Simulation summary

Formula	Symmetry	System	Functional	Result
triclinic (C8H12N2)(C2H2O4)	#2	-	r²SCAN+rVV10	hole effective mass m_h* at 8° to the [01−1] axis 1.8 mₑ; m_h* (23° from a) 16 mₑ; hole effective mass m_h* at 12° to the [1−1−1] axis 33 mₑ
orthorhombic strontium arsenide (Sr3As2)	#62	-	r²SCAN+rVV10 shifted to the HSE06 gap	n_∞ 2.79; electronic dielectric constant 7.80; refractive index n (λ = 589 nm) 3.35; long-wavelength birefringence 0.016; birefringence at 589 nm 0.501; energy at which direct absorption first reaches 1 per micrometre 1.58 eV
tetragonal Sc4ZrN4	#87	-	DFT (r2SCAN)	ρλ product along the least favorable axis 28.4 ×10⁻¹⁶ Ω m²
LaYRh4Ge4	P4/mmm	-	DFT (r2SCAN)	abs. cross section per particle volume (small sphere in water, 400–700 nm) 18 μm²/μm³; abs. cross section per particle volume (small sphere in water, 700–1350 nm) 6.2 μm²/μm³
double perovskite Sr2InIrO6	-	-	DFT (r2SCAN)	elastic constant C46 0.5 GPa
orthorhombic Cs5BiO	#71	-	r²SCAN+rVV10	hole effective mass along the b axis 0.33 mₑ; m*_h,a 3.1 mₑ; hole eff. mass (c direction) 13 mₑ
Sr2Pt4GaAl3	P-4m2	-	DFT (r2SCAN)	calculated band gap 0.0 eV
orthorhombic Y2PdSi	#38	-	DFT (r2SCAN)	lightness in the CIE L*a*b* color space 76; a* value -4; color parameter b* 6; C*_ab 7
Co5PdSe8	F-43m	-	DFT (r2SCAN)	normalized volume derivative of the magnetic moment, (V/M)(dM/dV) 2.66; bulk modulus under hydrostatic loading 96.8 GPa
ScPd2Sb	Pmmn	-	DFT (r2SCAN)	imaginary part of the interband dielectric function at 3 eV 13; imaginary part of the interband dielectric function at 5 eV 11
Rb2BeGeSe4	Fddd	-	r²SCAN+SOC	SOC-induced valence-band spin splitting 0.00 meV; valence-band spin-splitting constant 0.00 eV Å; spin-orbit-induced spin splitting in the conduction band 0.00 meV; spin-splitting strength α in the conduction band 0.00 eV Å
NaSbPo2	C2/c	-	r²SCAN+rVV10	electronic DOS at the Fermi energy 0.015 per eV per atom
trigonal HfTiCSe	#164	-	DFT (r2SCAN)	occupation n_5d per Hf atom 3.0; occupation n_3d per Ti atom 2.8; normalized first moment of the occupied Ti 3d projected density of states about E_F -2.77 eV; occupation n_2p per C atom 3.4; normalized first moment of the occupied C 2p projected density of states about E_F -3.71 eV; occupation n_4p per Se atom 4.6
triclinic SrMgSn(PO4)2	#2	119Sn Mössbauer spectrum	DFT (r2SCAN)	isomer shift at Sn nuclei (CaSnO3 or SnO2 standard) 3.14 mm/s; Sn Mössbauer ΔE_Q 2.09 mm/s; electric field gradient V_zz at Sn -25.1 ×10²¹ V/m²; electric field gradient asymmetry η at the tin nucleus 0.18
trigonal CsRb2H3	#164	-	r²SCAN+rVV10	⟨q_Bader⟩(Cs) 0.75 e; ⟨q_Bader⟩(Rb) 0.77 e; ⟨q_Bader⟩(H) -0.77 e
hexagonal palladium silicide	-	-	DFT (r2SCAN)	imaginary part of the interband dielectric function at 3 eV 14; imaginary part of the interband dielectric function at 5 eV 7.4